gaseous GeCl4(py)⁻, doublet, in loosely held pieces, anion of: tetrachloro(pyridine)germanium by ωB97X-D3(BJ) → Hirshfeld charge on the Ge atom 0.25 e, least positive Hirshfeld charge on one Cl atom -0.33 e, most positive Hirshfeld charge on one Cl atom -0.24 e, Hirshfeld spin population on the Ge atom 0.40, lowest Hirshfeld spin population on one Cl atom 0.07, highest Hirshfeld spin population on one Cl atom 0.23
B20 CoSi (P213), Ga on Co's site by r²SCAN (remark: not checked against measurements) → lowest principal value of the elastic dipole (positive if it expands the crystal) 10.0 eV, middle principal value of the elastic dipole (positive if it expands the crystal) 10.0 eV, highest principal value of the elastic dipole (positive if it expands the crystal) 13.9 eV
β-Ga₂O₃, complex of Ti replacing Ga and C replacing O, charge +1, at a 3-fold site of O and a 6-fold site of Ga, Cs symmetry by r²SCAN → bond length C-O (at the defect) 1.561 Å, net spin moment 0 μB
Pca21-phase HfO₂ doped with 12.5% Y and 6.25% Si (cation-site basis) and containing 3.12% compensating O vacancies (O-site basis), stress-free, one quasi-random Hf26Y4Si2O62 cell, lowest unconstrained path found for polarization reversal in 32 formula units by HSE06 on r2SCAN+rVV10 geometries (remark: not checked against measurements; the polar phase is strongly distorted) → switching barrier 115.7 meV per formula unit
the reactant complex of the gas-phase oxidative addition NbCp(CO)3 + HCl → NbHCpCl(CO)3, singlet by r2SCAN-D4//ωB97X-D3(BJ) (remark: not checked against measurements) → enthalpy at 298 K relative to the separated reactants -56.1 kJ/mol
bare RuAl(110), surface Ru atom (bonded to 6 Al and 4 Ru, and to S of the adsorbate; 0.1 Å above the adsorbate-free surface's top heavy atom; one of 2 alike) beside intact adsorbed BuSH, coverage 1.00 per nm² by PBEsol ΔSCF on r2SCAN+rVV10 geometries (remark: its lab check passed, but had no case like this; its calibration, in a metal, may not carry over; at best metastable, as a reacted form is lower) → core-level Ru 3d5/2 binding energy (from the Fermi level, calibrated to one measured line) 278.89 eV
monoclinic Au₂BaSb₂ (No. 11), r2SCAN structure, axes b < a < c by r2SCAN + Boltzmann transport with a constant mean free path (remark: this method missed its lab check; without dispersion, so weakly bound layers or chains may lie too far apart; so anisotropic that a polycrystal's value can lie far from the mean) → ordinary weak-field Hall coefficient at 295 K (negative if electron-like) (averaged over directions) 3.42 ×10⁻¹⁰ m³/C
B-doped ZnO (P63mc, 2.78% of Zn sites substituted, 1.2×10²¹ cm⁻³), periodic array of neutral dopants, at the undoped r2SCAN lattice, no spin-orbit coupling by HSE06 on r2SCAN geometries (remark: not checked against measurements) → Fermi level above the conduction band edge (undoped host with as many electrons in jellium) 1.214 eV
diamond-cubic Ge (Fd-3m), V on Ge's site, charge -1, 2 unpaired electrons, no free-carrier scattering by HSE06 (partly with r2SCAN force constants) + T-matrix and Boltzmann transport (remark: the same calculation in r2SCAN missed its lab check on dopants that give free carriers; leaves out scattering by the defect's spin or reorientation; from a small supercell, whose images affect the defect strongly) → threshold defect concentration (lowering the lattice thermal conductivity at 300 K by 10%) 9.4e+18 cm⁻³, threshold defect concentration (lowering the lattice thermal conductivity at 300 K by 50%) 1.9e+20 cm⁻³
amorphous Si₃N₄ with 4.3 NH₂ and 4.3 NH per 100 Å² of surface, inhibitor layer of acetylacetone (enol) (bound by Hacac + NH2* → C5H7O2* + NH3), 1.16 nm² cell by rev-vdW-DF2//r2SCAN+rVV10 (remark: r2SCAN+rVV10 missed its lab check on layers' densities and losses; one patch of a glass that a learned potential made; the slab has a lower form; this layer may not form) → saturation coverage (until sites run out or further molecules gain over 0.5 eV less than the first) 3.4 molecules per nm²
polar orthorhombic (Pca21) HfO2 with Ba on 3.12% of the cation sites and compensating vacancies on 1.56% of the O sites, (001) film at 0% biaxial strain, one quasi-random Hf31BaO63 cell, uniform polarization reversal with the polar and spacer layers swapping roles by r2SCAN+rVV10 (remark: this method missed its lab check; real films switch at far lower fields) → intrinsic coercive field from the path's steepest slope (forward) 19.0 MV/cm, intrinsic coercive field from the path's steepest slope (backward) 13.4 MV/cm
the gas-phase dissociation HfH(NMe2)⁺ → Hf(NMe2) + H⁺ by ωB97M-V//ωB97X-D3(BJ) (remark: not checked against measurements) → dissociation energy at 0 K 10.01 eV
monoclinic HfO2(010) between TiN(001) electrodes with 3.7 more O per nm², added Mg atom (bonded to 5 O at 1.96 to 2.17 Å; 3.2 Å into the monoclinic HfO2(010) from the electrode's outer plane) at Mg on Hf's site (3.2 Å into the monoclinic HfO2(010) from the electrode's outer plane) in a stack by LAK ΔSCF on r2SCAN geometries (remark: atoms' shifts narrowly missed their lab check; one small model of the interface; the oxide's binding energies are probably too high) → core-level Mg 2p binding energy (from the Fermi level, calibrated to one measured line) 50.27 eV
tetragonal (P42/nmc) Hf₀.₅Zr₀.₅O₂:Sc with Sc at a cation-site fraction of 12.5% and compensating V_O at an O-site fraction of 3.12%, clamped to the polar phase's (111) plane at -2% biaxial strain, in its own lowest orientation, one quasi-random Hf14Zr14Sc4O62 cell by r²SCAN (remark: not checked against measurements; the tetragonal cell is distorted, and is tetragonal only on average) → computed band gap (counting any defect levels) 4.45 eV
amorphous HfO₂ with 6.7 OH/nm², reaction O-H* + MoCl5 → O-MoCl4* + HCl at a full inhibitor layer of acetic acid (bound by AcOH + OH* → C2H3O2* + H2O; 6.7 per nm²), less one molecule per cell,, 1.19 nm² cell by HSE06-D3(BJ)//r2SCAN+rVV10 (remark: not checked against measurements; a surface atom is drawn up, over an unknown barrier; one patch of a glass that a learned potential made; other bonds change too) → reaction energy (from the separated reactants to the adsorbed products) -1.83 eV, reaction energy (from the separated reactants to the separated products) -1.38 eV
rutile-type TiO₂ with 1 substitutional Mg on the Ti sublattice and 1 vacancy on the O sublattice per 8-formula-unit cell, lowest arrangement found, (110) film clamped to the lattice of SnO2, space group P1, the ideal rutile cell's axes a ≤ b by GGA-PBEsol (remark: not checked against measurements; for one orientation of the dopants) → lattice constant a 4.595 Å, lattice constant b 4.605 Å, lattice constant c 3.212 Å, volume per formula unit 33.94 Å³, largest deviation of a cell angle from 90° 2.6 degrees
gas-phase reaction Hf(vinyl)(OMe)3 → Hf(OMe)3 + vinyl by r2SCAN-D4//PBE0-D3(BJ) (remark: not checked against measurements) → bond dissociation enthalpy at 298 K 330.1 kJ/mol
amorphous HfO₂ film on amorphous In₃GaZn₂O₈, model's only O atom bonded to two Ga, one In and one Zn in the amorphous In3GaZn2O8 in a stack by PBEsol on HSE06 geometries (remark: atoms' shifts narrowly missed their lab check; one small model of the interface) → initial-state O 1s binding-energy shift (relative to the mean line inside the amorphous In3GaZn2O8) 0.28 eV
gaseous GaCl2(dmae)⁻, doublet, rearranged, anion of: dichloro(2-dimethylaminoethoxo)gallium by ωB97X-D3(BJ) → Hirshfeld charge on the Ga atom 0.21 e, Hirshfeld charge on each Cl atom -0.37 e, Hirshfeld spin population on the Ga atom 0.71, Hirshfeld spin population on each Cl atom 0.10
AlN, complex of a N self-interstitial and B replacing Al, charge +3, atom: N with 2 N at 1.30 to 1.35 Å and 1 B at 1.48 Å, part of the defect by r²SCAN → Bader charge of N (ground state) -0.48 e
gas-phase reaction WEt5 → WHEt4 + C2H4 by transition-state theory on ωB97M-V//PBE0-D3(BJ) (remark: not checked against measurements) → log10 of the high-pressure rate constant in s⁻¹ (200 °C) 2.7, log10 of the high-pressure rate constant in s⁻¹ (300 °C) 4.5, log10 of the high-pressure rate constant in s⁻¹ (400 °C) 5.8
the aqueous cleavage of the Si-N bond of Si(NHSiH3)3-NH2 (a cluster model of silicon nitride) by HO2⁻ (keeping its O-O bond), 3 further explicit waters, etchant at 1 mol/L, associative path by ωB97M-V/SMD//B3LYP-D4 (remark: this method missed its lab check) → electronic energy of the reactant complex relative to the separated reactants -44.4 kJ/mol, electronic energy of the first transition state relative to the separated reactants (Si-O forms) -14.2 kJ/mol, electronic energy of the first intermediate relative to the separated reactants (adduct) -44.9 kJ/mol, electronic energy of the second transition state relative to the separated reactants (H transfer) -21.9 kJ/mol, electronic energy of the second intermediate relative to the separated reactants (adduct) -63.6 kJ/mol, electronic energy of the third transition state relative to the separated reactants (Si-O forms) -31.0 kJ/mol
amorphous In-Ga-Zn-O (In:Ga:Zn = 1:1:4), Ga atom (bonded to 4 O; 3.95 Å from the defect) at interstitial H (charge -1; as a hydroxyl; nearest metals Ga at 2.5 Å, Zn at 2.6 Å, Zn at 2.6 Å, In at 2.6 Å and Zn at 2.7 Å) by LAK on r2SCAN geometries (remark: such values missed their lab check; a learned potential made the glass; it may ionize in a larger cell; metals trap two of the electrons, and in HSE06 such forms are almost never as stable as charge +1) → quadrupole coupling C_Q of ⁷¹Ga -9.9 MHz
amorphous HfO₂ film on amorphous SiO₂, O atom (bonded to 3 Hf at 2.00 to 2.20 Å; 3.5 Å from the defect's centre; 4.3 Å into the amorphous HfO2 from the interface) at interstitial H (charge -1; 3.0 Å into the amorphous HfO2 from the interface) in a stack by HSE06 ΔSCF (remark: atoms' shifts narrowly missed their lab check; one small model of the interface) → core-level O 1s binding-energy shift (relative to the mean line inside the amorphous HfO2 without the defect) -0.64 eV
the gas-phase reaction CrO2(OiPr)2 → CrO2H(OiPr) + Me2CO by PBE0-D3(BJ) (remark: not checked against measurements) → reaction enthalpy at 298 K 138.0 kJ/mol, reaction entropy at 298 K and 1 bar 197 J/(mol K)
the gas-phase dissociative electron attachment e⁻ + Ir(MeCp) → Ir⁻ + MeCp by ωB97M-V//ωB97X-D3(BJ) (remark: not checked against measurements) → thermochemical threshold energy at 0 K 1.43 eV
gas-phase dissociative electron attachment e⁻ + RuCpMe(CO) → RuMe(CO)⁻ + Cp by ωB97M-V//ωB97X-D3(BJ) (remark: not checked against measurements; a ground state's spin is unsure) → thermochemical threshold energy at 0 K 2.65 eV
gaseous AlCl2(NMe2), name: dichloro(dimethylamido)aluminium by ωB97M-V without VV10//ωB97X-D3(BJ) (remark: not checked against measurements) → mean static electronic polarizability 12.6 Å³
monoclinic ordered Hf₀.₅Zr₀.₅O₂ (No. 7), complex of H in an interstitial position and C replacing O, polar orthorhombic phase, Hf and Zr in alternate (001) planes, charge 0, spin 1/2, on the O site with 2 Hf and 1 Zr at a mean 2.11 Å, about C1 symmetry, nucleus: Hf with 6 O at 2.05 to 2.23 Å, 1 C at 2.29 Å and 1 H at 2.48 Å, 2.29 Å from the atom with the most spin by PBEsol on HSE06 geometries (remark: this charge is never the stable one) → net spin on the atom (in its Voronoi cell) 0.060 electrons
gas-phase reaction CH3CH(CH3)NC(CH3)NC(CH3)CH3 → CH3CH(CH3)NCCH2 + CH3C(CH3)NH by optB88-vdW//PBE0-D3(BJ) (remark: not checked against measurements) → reaction enthalpy at 298 K 123.1 kJ/mol
F on O's site in amorphous In-Ga-Zn oxide (In:Ga:Zn = 4:1:1), at an O site originally bonded to Ga at 1.82 Å, In at 2.11 Å, In at 2.17 Å by DD-PBE0 (remark: a learned potential made the glass; not checked against measurements; one site in one model) → reaction energy of filling the O vacancy (negative if favourable) (from ½F2, charge 0 when empty and +1 when filled, Fermi level at the conduction band minimum) -4.50 eV, reaction energy of filling the O vacancy (negative if favourable) (from ½F2, charge +2 when empty and +1 when filled, Fermi level at the conduction band minimum) -4.33 eV
wurtzite-phase Zn₀.₆₇Mg₀.₃₃O with an uncompensated oxygen vacancy concentration of 2.08% of O sites, stress-free, one quasi-random Zn32Mg16O47 cell by HSE (remark: the same calculation in r2SCAN+rVV10 missed its lab check) → optical permittivity perpendicular to c 3.47, optical permittivity along c 3.52